Relaxed structures from a DFT study of CH3O adsorbed on Ir(111) precovered with 7.8 CO per nm²

They can include metastable forms and reference structures, such as a clean host or a free molecule. Learned potentials proposed many of the starting structures, and made any amorphous part.

A slab (C9H3Ir96O9), relaxed in rev-vdW-DF2 with the first 64 atoms held:
117
Lattice="10.9144 0 0 -5.4572 9.4522 0 0 0 27.5" pbc="T T F"
Ir 1.364 0.788 6
Ir 4.093 0.788 6
Ir 6.822 0.788 6
Ir 9.55 0.788 6
Ir 0 3.151 6
Ir 2.729 3.151 6
Ir 5.457 3.151 6
Ir 8.186 3.151 6
Ir -1.364 5.514 6
Ir 1.364 5.514 6
Ir 4.093 5.514 6
Ir 6.822 5.514 6
Ir -2.729 7.877 6
Ir 0 7.877 6
Ir 2.729 7.877 6
Ir 5.457 7.877 6
Ir 0 0 8.228
Ir 2.729 0 8.228
Ir 5.457 0 8.228
Ir 8.186 0 8.228
Ir -1.364 2.363 8.228
Ir 1.364 2.363 8.228
Ir 4.093 2.363 8.228
Ir 6.822 2.363 8.228
Ir -2.729 4.726 8.228
Ir 0 4.726 8.228
Ir 2.729 4.726 8.228
Ir 5.457 4.726 8.228
Ir -4.093 7.089 8.228
Ir -1.364 7.089 8.228
Ir 1.364 7.089 8.228
Ir 4.093 7.089 8.228
Ir 0 1.575 10.456
Ir 2.729 1.575 10.456
Ir 5.457 1.575 10.456
Ir 8.186 1.575 10.456
Ir -1.364 3.938 10.456
Ir 1.364 3.938 10.456
Ir 4.093 3.938 10.456
Ir 6.822 3.938 10.456
Ir -2.729 6.301 10.456
Ir 0 6.301 10.456
Ir 2.729 6.301 10.456
Ir 5.457 6.301 10.456
Ir -4.093 8.665 10.456
Ir -1.364 8.665 10.456
Ir 1.364 8.665 10.456
Ir 4.093 8.665 10.456
Ir 1.364 0.788 12.684
Ir 4.093 0.788 12.684
Ir 6.822 0.788 12.684
Ir 9.55 0.788 12.684
Ir 0 3.151 12.684
Ir 2.729 3.151 12.684
Ir 5.457 3.151 12.684
Ir 8.186 3.151 12.684
Ir -1.364 5.514 12.684
Ir 1.364 5.514 12.684
Ir 4.093 5.514 12.684
Ir 6.822 5.514 12.684
Ir -2.729 7.877 12.684
Ir 0 7.877 12.684
Ir 2.729 7.877 12.684
Ir 5.457 7.877 12.684
Ir 2.74 0.001 14.868
Ir 6.817 2.334 14.88
Ir -1.359 2.358 14.882
Ir 1.359 2.381 14.878
Ir 4.103 2.372 14.879
Ir -2.71 4.72 14.879
Ir 2.718 4.737 14.91
Ir 5.447 4.739 14.885
Ir -1.34 7.086 14.888
Ir 6.814 7.078 14.886
Ir 2.729 9.425 14.91
Ir 5.472 9.424 14.927
Ir 0.012 4.721 14.956
Ir 1.375 7.08 14.954
Ir 4.093 7.092 14.956
Ir 0.003 9.441 14.959
Ir 0.025 1.565 17.032
Ir 2.73 1.59 17.022
Ir 8.192 1.575 17.029
Ir 4.114 3.932 17.029
Ir 6.828 3.916 17.015
Ir -2.718 6.246 17.006
Ir -4.042 8.691 17.075
Ir -1.413 8.692 17.076
Ir 2.759 6.28 17.25
Ir 5.442 1.615 17.314
Ir -1.403 3.883 17.309
Ir 1.386 3.881 17.302
Ir -0.038 6.303 17.263
Ir 5.529 6.267 17.297
Ir 1.359 8.694 17.284
Ir 4.146 8.708 17.309
O -2.739 8.345 18.764
C 5.321 1.972 19.119
C 1.472 3.561 19.117
C -1.684 3.651 19.121
C 5.868 6.14 19.108
C 2.848 6.212 19.095
C -0.282 6.347 19.095
C 1.342 8.846 19.121
C 4.379 8.973 19.119
H 2.652 0.767 19.715
C -2.755 9.143 19.957
O 5.224 2.215 20.247
O 6.109 6.069 20.237
O 2.907 6.18 20.25
O -0.448 6.373 20.24
O 4.561 9.143 20.25
O 1.51 3.336 20.253
O -1.867 3.487 20.251
O 1.32 8.953 20.273
H -1.837 8.932 20.527
H -3.637 8.859 20.551

A slab (C9H3Ir96O9), relaxed in rev-vdW-DF2 with the first 64 atoms held:
117
Lattice="10.9144 0 0 -5.4572 9.4522 0 0 0 27.5" pbc="T T F"
Ir 1.364 0.788 6
Ir 4.093 0.788 6
Ir 6.822 0.788 6
Ir 9.55 0.788 6
Ir 0 3.151 6
Ir 2.729 3.151 6
Ir 5.457 3.151 6
Ir 8.186 3.151 6
Ir -1.364 5.514 6
Ir 1.364 5.514 6
Ir 4.093 5.514 6
Ir 6.822 5.514 6
Ir -2.729 7.877 6
Ir 0 7.877 6
Ir 2.729 7.877 6
Ir 5.457 7.877 6
Ir 0 0 8.228
Ir 2.729 0 8.228
Ir 5.457 0 8.228
Ir 8.186 0 8.228
Ir -1.364 2.363 8.228
Ir 1.364 2.363 8.228
Ir 4.093 2.363 8.228
Ir 6.822 2.363 8.228
Ir -2.729 4.726 8.228
Ir 0 4.726 8.228
Ir 2.729 4.726 8.228
Ir 5.457 4.726 8.228
Ir -4.093 7.089 8.228
Ir -1.364 7.089 8.228
Ir 1.364 7.089 8.228
Ir 4.093 7.089 8.228
Ir 0 1.575 10.456
Ir 2.729 1.575 10.456
Ir 5.457 1.575 10.456
Ir 8.186 1.575 10.456
Ir -1.364 3.938 10.456
Ir 1.364 3.938 10.456
Ir 4.093 3.938 10.456
Ir 6.822 3.938 10.456
Ir -2.729 6.301 10.456
Ir 0 6.301 10.456
Ir 2.729 6.301 10.456
Ir 5.457 6.301 10.456
Ir -4.093 8.665 10.456
Ir -1.364 8.665 10.456
Ir 1.364 8.665 10.456
Ir 4.093 8.665 10.456
Ir 1.364 0.788 12.684
Ir 4.093 0.788 12.684
Ir 6.822 0.788 12.684
Ir 9.55 0.788 12.684
Ir 0 3.151 12.684
Ir 2.729 3.151 12.684
Ir 5.457 3.151 12.684
Ir 8.186 3.151 12.684
Ir -1.364 5.514 12.684
Ir 1.364 5.514 12.684
Ir 4.093 5.514 12.684
Ir 6.822 5.514 12.684
Ir -2.729 7.877 12.684
Ir 0 7.877 12.684
Ir 2.729 7.877 12.684
Ir 5.457 7.877 12.684
Ir 2.748 0.013 14.927
Ir -1.369 2.378 14.889
Ir 1.401 2.354 14.906
Ir 4.116 2.358 14.941
Ir 6.814 2.372 14.907
Ir 0.005 4.717 14.879
Ir 2.754 4.736 14.904
Ir 5.457 4.722 14.945
Ir 8.187 4.712 14.906
Ir -1.37 7.09 14.881
Ir 1.378 7.091 14.882
Ir 6.815 7.071 14.882
Ir 5.447 9.435 14.89
Ir -0.006 9.451 14.905
Ir 2.728 9.45 14.884
Ir 4.095 7.079 14.959
Ir 0.007 1.574 17.032
Ir 8.207 1.576 17.031
Ir 1.367 3.932 17.026
Ir -2.712 6.3 17.031
Ir -0.005 6.291 17.022
Ir -4.094 8.657 17.031
Ir 1.365 8.653 17.035
Ir 2.676 1.537 17.168
Ir 4.067 3.927 17.24
Ir 5.49 1.531 17.252
Ir -1.301 3.931 17.304
Ir 6.868 3.931 17.266
Ir 2.672 6.314 17.288
Ir 5.495 6.331 17.287
Ir -1.37 8.604 17.275
Ir 4.088 8.717 17.288
C 5.635 1.322 19.087
C 3.967 3.92 19.093
C 7.03 3.925 19.105
C -0.942 3.98 19.114
C 2.32 6.403 19.103
C 5.65 6.544 19.115
C -1.45 8.293 19.096
C 3.966 9.059 19.099
O 2.681 1.571 19.15
H 0.641 1.548 19.577
H -3.988 9.416 19.71
C 1.6 1.058 19.872
O 5.747 1.174 20.227
O -0.679 4.012 20.24
O 3.939 3.964 20.246
O 2.085 6.487 20.232
O -1.519 8.066 20.227
O 3.879 9.288 20.23
O 7.135 3.929 20.256
O 5.742 6.705 20.257
H 1.782 1.242 20.945

A slab (C9H3Ir96O9), relaxed in rev-vdW-DF2 with the first 64 atoms held:
117
Lattice="10.9144 0 0 -5.4572 9.4522 0 0 0 27.5" pbc="T T F"
Ir 1.364 0.788 6
Ir 4.093 0.788 6
Ir 6.822 0.788 6
Ir 9.55 0.788 6
Ir 0 3.151 6
Ir 2.729 3.151 6
Ir 5.457 3.151 6
Ir 8.186 3.151 6
Ir -1.364 5.514 6
Ir 1.364 5.514 6
Ir 4.093 5.514 6
Ir 6.822 5.514 6
Ir -2.729 7.877 6
Ir 0 7.877 6
Ir 2.729 7.877 6
Ir 5.457 7.877 6
Ir 0 0 8.228
Ir 2.729 0 8.228
Ir 5.457 0 8.228
Ir 8.186 0 8.228
Ir -1.364 2.363 8.228
Ir 1.364 2.363 8.228
Ir 4.093 2.363 8.228
Ir 6.822 2.363 8.228
Ir -2.729 4.726 8.228
Ir 0 4.726 8.228
Ir 2.729 4.726 8.228
Ir 5.457 4.726 8.228
Ir -4.093 7.089 8.228
Ir -1.364 7.089 8.228
Ir 1.364 7.089 8.228
Ir 4.093 7.089 8.228
Ir 0 1.575 10.456
Ir 2.729 1.575 10.456
Ir 5.457 1.575 10.456
Ir 8.186 1.575 10.456
Ir -1.364 3.938 10.456
Ir 1.364 3.938 10.456
Ir 4.093 3.938 10.456
Ir 6.822 3.938 10.456
Ir -2.729 6.301 10.456
Ir 0 6.301 10.456
Ir 2.729 6.301 10.456
Ir 5.457 6.301 10.456
Ir -4.093 8.665 10.456
Ir -1.364 8.665 10.456
Ir 1.364 8.665 10.456
Ir 4.093 8.665 10.456
Ir 1.364 0.788 12.684
Ir 4.093 0.788 12.684
Ir 6.822 0.788 12.684
Ir 9.55 0.788 12.684
Ir 0 3.151 12.684
Ir 2.729 3.151 12.684
Ir 5.457 3.151 12.684
Ir 8.186 3.151 12.684
Ir -1.364 5.514 12.684
Ir 1.364 5.514 12.684
Ir 4.093 5.514 12.684
Ir 6.822 5.514 12.684
Ir -2.729 7.877 12.684
Ir 0 7.877 12.684
Ir 2.729 7.877 12.684
Ir 5.457 7.877 12.684
Ir 2.732 0.004 14.87
Ir 6.825 2.349 14.859
Ir -1.353 2.359 14.881
Ir 1.362 2.389 14.877
Ir 4.094 2.385 14.878
Ir -2.716 4.722 14.876
Ir 5.439 4.736 14.902
Ir -1.344 7.075 14.883
Ir 6.813 7.077 14.887
Ir -0.006 9.417 14.924
Ir 2.735 9.421 14.906
Ir 5.472 9.422 14.93
Ir 0.011 4.723 14.95
Ir 2.735 4.734 14.956
Ir 1.377 7.081 14.961
Ir 4.091 7.082 14.959
Ir 0.026 1.568 17.03
Ir 2.737 1.587 17.017
Ir 5.472 1.573 17.026
Ir 8.173 1.58 17.026
Ir 6.837 3.897 17.026
Ir -2.719 6.251 17.002
Ir -4.035 8.696 17.083
Ir -1.404 8.704 17.077
Ir 2.745 6.304 17.244
Ir -1.411 3.883 17.312
Ir 1.366 3.886 17.291
Ir 4.149 3.881 17.299
Ir -0.043 6.313 17.267
Ir 5.534 6.291 17.281
Ir 1.34 8.718 17.314
Ir 4.14 8.716 17.305
O -2.72 8.407 18.776
C 1.322 3.619 19.116
C 4.372 3.596 19.11
C -1.736 3.693 19.121
C 2.782 6.322 19.095
C 5.887 6.292 19.095
C -0.299 6.396 19.096
C 1.212 9.048 19.123
C 4.326 9.021 19.114
H 2.735 0.885 19.613
C -2.719 9.274 19.919
O 4.519 3.398 20.241
O -1.953 3.561 20.249
O 6.128 6.31 20.227
O -0.473 6.458 20.238
O 4.472 9.227 20.245
O 1.289 3.434 20.259
O 2.808 6.336 20.251
O 1.112 9.273 20.255
H -3.618 9.061 20.518
H -1.815 9.066 20.511

A slab (C9H3Ir96O9), relaxed in rev-vdW-DF2 with the first 64 atoms held:
117
Lattice="10.9144 0 0 -5.4572 9.4522 0 0 0 27.5" pbc="T T F"
Ir 1.364 0.788 6
Ir 4.093 0.788 6
Ir 6.822 0.788 6
Ir 9.55 0.788 6
Ir 0 3.151 6
Ir 2.729 3.151 6
Ir 5.457 3.151 6
Ir 8.186 3.151 6
Ir -1.364 5.514 6
Ir 1.364 5.514 6
Ir 4.093 5.514 6
Ir 6.822 5.514 6
Ir -2.729 7.877 6
Ir 0 7.877 6
Ir 2.729 7.877 6
Ir 5.457 7.877 6
Ir 0 0 8.228
Ir 2.729 0 8.228
Ir 5.457 0 8.228
Ir 8.186 0 8.228
Ir -1.364 2.363 8.228
Ir 1.364 2.363 8.228
Ir 4.093 2.363 8.228
Ir 6.822 2.363 8.228
Ir -2.729 4.726 8.228
Ir 0 4.726 8.228
Ir 2.729 4.726 8.228
Ir 5.457 4.726 8.228
Ir -4.093 7.089 8.228
Ir -1.364 7.089 8.228
Ir 1.364 7.089 8.228
Ir 4.093 7.089 8.228
Ir 0 1.575 10.456
Ir 2.729 1.575 10.456
Ir 5.457 1.575 10.456
Ir 8.186 1.575 10.456
Ir -1.364 3.938 10.456
Ir 1.364 3.938 10.456
Ir 4.093 3.938 10.456
Ir 6.822 3.938 10.456
Ir -2.729 6.301 10.456
Ir 0 6.301 10.456
Ir 2.729 6.301 10.456
Ir 5.457 6.301 10.456
Ir -4.093 8.665 10.456
Ir -1.364 8.665 10.456
Ir 1.364 8.665 10.456
Ir 4.093 8.665 10.456
Ir 1.364 0.788 12.684
Ir 4.093 0.788 12.684
Ir 6.822 0.788 12.684
Ir 9.55 0.788 12.684
Ir 0 3.151 12.684
Ir 2.729 3.151 12.684
Ir 5.457 3.151 12.684
Ir 8.186 3.151 12.684
Ir -1.364 5.514 12.684
Ir 1.364 5.514 12.684
Ir 4.093 5.514 12.684
Ir 6.822 5.514 12.684
Ir -2.729 7.877 12.684
Ir 0 7.877 12.684
Ir 2.729 7.877 12.684
Ir 5.457 7.877 12.684
Ir 5.441 0.003 14.908
Ir 1.384 2.349 14.882
Ir -1.353 2.37 14.899
Ir 6.807 2.357 14.887
Ir -2.701 4.726 14.921
Ir 0.002 4.733 14.9
Ir 2.741 4.715 14.876
Ir 5.464 4.722 14.882
Ir -4.07 7.096 14.907
Ir 1.349 7.087 14.884
Ir 4.11 7.101 14.886
Ir -2.717 9.445 14.948
Ir 2.725 9.443 14.882
Ir 5.462 9.433 14.904
Ir 4.098 2.357 14.957
Ir -1.365 7.083 14.954
Ir -0.009 1.573 17.023
Ir 8.206 1.565 17.04
Ir 1.379 3.93 17.025
Ir 6.836 3.922 17.032
Ir 2.744 6.299 17.016
Ir 5.457 6.294 17.028
Ir 1.378 8.648 17.029
Ir -1.369 3.88 17.131
Ir -1.332 8.652 17.243
Ir 2.699 1.607 17.27
Ir 5.522 1.581 17.294
Ir 4.111 3.993 17.302
Ir -2.746 6.243 17.292
Ir 0.065 6.262 17.281
Ir -4.126 8.653 17.272
Ir 4.048 8.651 17.306
C 5.77 1.656 19.119
C 2.524 1.824 19.1
O -1.071 3.642 19.095
C 4.182 4.368 19.112
C -2.879 6.027 19.12
C 0.384 6.1 19.101
C -4.288 8.646 19.111
C -1.25 8.623 19.091
C 3.683 8.596 19.114
H 8.679 1.922 19.343
C 8.962 2.877 19.868
H 8.023 3.412 20.092
O 2.418 1.978 20.241
O 4.242 4.618 20.24
O 0.611 6.012 20.23
O -1.21 8.598 20.246
O 3.417 8.563 20.24
O 5.927 1.727 20.264
O -2.969 5.889 20.265
O -4.396 8.646 20.262
H -1.447 2.607 20.812

A slab (C9H3Ir96O9), relaxed in rev-vdW-DF2 with the first 64 atoms held:
117
Lattice="10.9144 0 0 -5.4572 9.4522 0 0 0 27.5" pbc="T T F"
Ir 1.364 0.788 6
Ir 4.093 0.788 6
Ir 6.822 0.788 6
Ir 9.55 0.788 6
Ir 0 3.151 6
Ir 2.729 3.151 6
Ir 5.457 3.151 6
Ir 8.186 3.151 6
Ir -1.364 5.514 6
Ir 1.364 5.514 6
Ir 4.093 5.514 6
Ir 6.822 5.514 6
Ir -2.729 7.877 6
Ir 0 7.877 6
Ir 2.729 7.877 6
Ir 5.457 7.877 6
Ir 0 0 8.228
Ir 2.729 0 8.228
Ir 5.457 0 8.228
Ir 8.186 0 8.228
Ir -1.364 2.363 8.228
Ir 1.364 2.363 8.228
Ir 4.093 2.363 8.228
Ir 6.822 2.363 8.228
Ir -2.729 4.726 8.228
Ir 0 4.726 8.228
Ir 2.729 4.726 8.228
Ir 5.457 4.726 8.228
Ir -4.093 7.089 8.228
Ir -1.364 7.089 8.228
Ir 1.364 7.089 8.228
Ir 4.093 7.089 8.228
Ir 0 1.575 10.456
Ir 2.729 1.575 10.456
Ir 5.457 1.575 10.456
Ir 8.186 1.575 10.456
Ir -1.364 3.938 10.456
Ir 1.364 3.938 10.456
Ir 4.093 3.938 10.456
Ir 6.822 3.938 10.456
Ir -2.729 6.301 10.456
Ir 0 6.301 10.456
Ir 2.729 6.301 10.456
Ir 5.457 6.301 10.456
Ir -4.093 8.665 10.456
Ir -1.364 8.665 10.456
Ir 1.364 8.665 10.456
Ir 4.093 8.665 10.456
Ir 1.364 0.788 12.684
Ir 4.093 0.788 12.684
Ir 6.822 0.788 12.684
Ir 9.55 0.788 12.684
Ir 0 3.151 12.684
Ir 2.729 3.151 12.684
Ir 5.457 3.151 12.684
Ir 8.186 3.151 12.684
Ir -1.364 5.514 12.684
Ir 1.364 5.514 12.684
Ir 4.093 5.514 12.684
Ir 6.822 5.514 12.684
Ir -2.729 7.877 12.684
Ir 0 7.877 12.684
Ir 2.729 7.877 12.684
Ir 5.457 7.877 12.684
Ir 2.744 0.004 14.867
Ir 9.543 2.341 14.882
Ir 1.358 2.372 14.879
Ir 4.113 2.368 14.879
Ir 6.825 2.35 14.949
Ir 0.02 4.729 14.909
Ir 2.719 4.725 14.912
Ir 5.455 4.713 14.882
Ir 8.19 4.704 14.88
Ir -1.336 7.09 14.886
Ir 4.074 7.091 14.906
Ir 6.815 7.081 14.867
Ir 5.462 9.428 14.927
Ir 1.375 7.074 14.963
Ir 0.015 9.443 14.959
Ir 2.728 9.441 14.952
Ir 0.029 1.571 17.035
Ir 2.724 1.591 17.016
Ir -1.355 3.922 17.03
Ir 4.101 3.928 17.04
Ir -2.736 6.263 16.995
Ir 5.487 6.296 17.027
Ir -4.038 8.667 17.081
Ir -1.411 8.681 17.077
Ir 5.411 1.59 17.296
Ir 8.234 1.601 17.277
Ir 1.362 3.88 17.299
Ir 6.827 3.988 17.305
Ir -0.052 6.28 17.289
Ir 2.773 6.261 17.272
Ir 1.357 8.657 17.258
Ir 4.175 8.655 17.298
O -2.734 8.325 18.764
C 5.2 1.761 19.119
C 8.44 1.79 19.105
C 1.31 3.532 19.111
C 6.812 4.38 19.11
C 2.978 6.053 19.098
C -0.382 6.184 19.103
C 1.324 8.648 19.105
C 4.506 8.635 19.111
H 2.564 0.711 19.776
C -2.78 9.084 19.982
O 8.572 1.925 20.246
O 1.269 3.284 20.241
O 6.803 4.646 20.236
O 3.103 5.909 20.239
O -0.606 6.118 20.237
O 4.74 8.631 20.245
O 5.071 1.89 20.263
O 1.303 8.645 20.262
H -1.848 8.905 20.538
H -3.639 8.732 20.571

A slab (C8Ir96O8), relaxed in rev-vdW-DF2 with the first 64 atoms held:
112
Lattice="10.9144 0 0 -5.4572 9.4522 0 0 0 27.5" pbc="T T F"
Ir 1.364 0.788 6
Ir 4.093 0.788 6
Ir 6.822 0.788 6
Ir 9.55 0.788 6
Ir 0 3.151 6
Ir 2.729 3.151 6
Ir 5.457 3.151 6
Ir 8.186 3.151 6
Ir -1.364 5.514 6
Ir 1.364 5.514 6
Ir 4.093 5.514 6
Ir 6.822 5.514 6
Ir -2.729 7.877 6
Ir 0 7.877 6
Ir 2.729 7.877 6
Ir 5.457 7.877 6
Ir 0 0 8.228
Ir 2.729 0 8.228
Ir 5.457 0 8.228
Ir 8.186 0 8.228
Ir -1.364 2.363 8.228
Ir 1.364 2.363 8.228
Ir 4.093 2.363 8.228
Ir 6.822 2.363 8.228
Ir -2.729 4.726 8.228
Ir 0 4.726 8.228
Ir 2.729 4.726 8.228
Ir 5.457 4.726 8.228
Ir -4.093 7.089 8.228
Ir -1.364 7.089 8.228
Ir 1.364 7.089 8.228
Ir 4.093 7.089 8.228
Ir 0 1.575 10.456
Ir 2.729 1.575 10.456
Ir 5.457 1.575 10.456
Ir 8.186 1.575 10.456
Ir -1.364 3.938 10.456
Ir 1.364 3.938 10.456
Ir 4.093 3.938 10.456
Ir 6.822 3.938 10.456
Ir -2.729 6.301 10.456
Ir 0 6.301 10.456
Ir 2.729 6.301 10.456
Ir 5.457 6.301 10.456
Ir -4.093 8.665 10.456
Ir -1.364 8.665 10.456
Ir 1.364 8.665 10.456
Ir 4.093 8.665 10.456
Ir 1.364 0.788 12.684
Ir 4.093 0.788 12.684
Ir 6.822 0.788 12.684
Ir 9.55 0.788 12.684
Ir 0 3.151 12.684
Ir 2.729 3.151 12.684
Ir 5.457 3.151 12.684
Ir 8.186 3.151 12.684
Ir -1.364 5.514 12.684
Ir 1.364 5.514 12.684
Ir 4.093 5.514 12.684
Ir 6.822 5.514 12.684
Ir -2.729 7.877 12.684
Ir 0 7.877 12.684
Ir 2.729 7.877 12.684
Ir 5.457 7.877 12.684
Ir 5.479 0.001 14.914
Ir 6.817 2.343 14.891
Ir -1.359 2.366 14.888
Ir 1.365 2.379 14.885
Ir 4.101 2.374 14.883
Ir -2.712 4.722 14.885
Ir 2.717 4.737 14.911
Ir 5.449 4.741 14.891
Ir -1.339 7.079 14.89
Ir 6.811 7.074 14.888
Ir -2.718 9.446 14.883
Ir 2.728 9.43 14.91
Ir 5.446 9.442 14.882
Ir 0.01 4.724 14.961
Ir 1.376 7.082 14.95
Ir 4.093 7.093 14.957
Ir 2.728 1.532 17.043
Ir 0.028 1.556 17.028
Ir 8.192 1.579 17.031
Ir 4.112 3.931 17.032
Ir 6.828 3.922 17.023
Ir -2.721 6.314 17.038
Ir -4.054 8.672 17.038
Ir -1.398 8.674 17.044
Ir 2.755 6.276 17.245
Ir 5.434 1.612 17.306
Ir -1.405 3.897 17.3
Ir 1.393 3.868 17.292
Ir -0.042 6.311 17.267
Ir 5.531 6.273 17.304
Ir 1.358 8.696 17.266
Ir 4.149 8.707 17.293
C 5.253 1.914 19.12
C 1.478 3.54 19.111
C -1.685 3.661 19.113
C 5.868 6.128 19.117
C 2.846 6.202 19.093
C -0.272 6.349 19.104
C 1.357 8.849 19.108
C 4.394 8.967 19.108
O 5.119 2.131 20.247
O 1.514 3.316 20.244
O -1.868 3.496 20.243
O 6.098 6.031 20.245
O 2.906 6.164 20.246
O -0.422 6.359 20.25
O 4.572 9.129 20.239
O 1.364 8.95 20.259
